Simulation summary

N_O defect near the interface between amorphous HfO2 and the amorphous InGa3Zn2O8 beneath it, site with 2 Ga and 1 In neighbors in amorphous InGa3Zn2O8, 2.3 Å away from interface 1 by HISS (remark: one site in one model; a metastable level in HSE06; includes a wider rearrangement of the stack; not converged with the cell's size; its depth differs with its charge; the same calculation in HSE06 missed its lab check) -> Fermi level above the amorphous InGa3Zn2O8 VBM at which charge states +4 and 0 have equal formation energy 2.81 eV